Computed values

Task: estimate the r²SCAN result for the BaO3Si (100) surface [C2/c, monoclinic].
Answer: surface energy 0.70 J/m2